First-principles data

[r2SCAN+rVV10] CsCl-type RuAl, Ru-site Pd (Pd_Ru), 1 in 16: density of states within about 0.4 eV of the Fermi energy = 0.681 states/eV per atom
[DFT-LDA] Ga3B4P7 (I-4m2), B-site Sn (Sn_B) (site 1 of 2), 12.5% Sn: calculated maximum gap around the Fermi energy = 0.299 eV, calculated energy gap between occupied and unoccupied states = 0.000 eV
[DFT (PBEsol)] Au2Ag7Ga2 (010) surface (C2/m), 4.0 Å film (remark: doubtful): E_vac − E_F = 4.4 eV
[DFT (PBEsol)] Zr4SnSe10, Sc substituting for Zr (site 1 of 2) in a sheet, 6.25% Sc (remark: doubtful): E_vac − E_F = 5.8 eV
[DFT-LDA] TiCoNiZn (110) surface (F-43m), 8.1 Å film: density of states within about 0.2 eV of the Fermi energy = 0.725 states/eV per atom
[DFT-LDA] Rh2PtAl (I-4m2), Al-site Pb (Pb_Al), 1 in 8: density of states within about 0.4 eV of the Fermi energy = 1.023 states/eV per atom
[mTASK] Sr2ZrO4 (010) surface (Pbam), 5.1 Å film (remark: doubtful: the result may have an error that comes from the set-up or the analysis): calculated band gap E_g = 3.7 eV
[HSE06 hybrid DFT] La2Ir2RhHg (C2/m): density of states within about 0.4 eV of the Fermi energy = 0.530 states/eV per atom, ΔE_mix vs. R-3m La2Rh3Hg and R-3m La2Ir3Hg = -0.403 meV atom⁻¹
[PBEsol+DMFT] CoCuIn2 (P4/mmm), Cu-site Zn (Zn_Cu), 1 in 8: largest screened d-shell local moment in the paramagnetic phase = 0.502 μ_B, maximum instantaneous local moment of a d shell = 1.418 μ_B
[vdW-DF3-opt2] Pd2Pt3Te (C2/m): volume = 16 A^3/atom
[LAK] PbTe3 (P4/nmm): density of states within about 0.4 eV of the Fermi energy = 0.455 states/eV per atom
[HSE06 hybrid DFT] CaCo2Si2N (I4/mmm): calculated band gap E_g = 0.0 eV
[AM05] Ba5V5O14 (P-3m1): density of states within about 0.4 eV of the Fermi energy = 0.382 states/eV per atom, spin polarization near E_F = 40.48 %, maximum site-projected spin moment = 1.675 μ_B
[M05] Ba4NaAgLi2Te4F4 (I-42m): calculated band gap E_g = 4.4 eV
[DFT-LDA] Cs3AuGe4 (100) surface (Pmmn), 10.7 Å film: IP = 2.7 eV
[HSE06 hybrid DFT] Ti5C4O (001) surface (Immm), 22.8 Å film: density of states within about 0.2 eV of the Fermi energy = 0.195 states/eV per atom
[DFT (PBEsol)] CaLa2Ru (C2/m): formation energy per atom = -0.1 eV atom⁻¹
[r2SCAN meta-GGA] Pt3Au (110) surface (P4/mmm), 5.9 Å film: average distance from each atom to its closest neighbor = 2.754 Å, film thickness t from the outermost nuclear positions = 4.311 Å, smallest interatomic separation = 2.708 Å
[DFT (PBEsol)] CoAu2AgIn (P3m1), Ru substituting for Co, 1 in 6: density of states within about 0.4 eV of the Fermi energy = 0.805 states/eV per atom, spin polarization near E_F = -43.82 %, maximum site-projected spin moment = 1.389 μ_B
[r2SCAN+D3(BJ)-ATM] CaPdTeO6 (P312): calculated band gap E_g = 2.2 eV
[HSE06 hybrid DFT] Cs2RbCr3Se6 (Cm): transverse sound velocity v_t of the polycrystalline aggregate = 2.314 km/s, θ_D from the mean sound velocity = 258.3 K
[r2SCAN+SOC] RhHg2 (P4/mmm), Mg substituting for Hg, 1 in 16: density of states within about 0.4 eV of the Fermi energy = 0.388 states/eV per atom
[r2SCAN meta-GGA] AgCuTeO (100) surface (P4/nmm), 5.6 Å film: E_surf = 0.4 J m-2
[HSEsol] Ta (Im-3m): density of states within about 0.2 eV of the Fermi energy = 1.061 states/eV per atom, ⟨v_F⟩ = 7.160 10⁵ m/s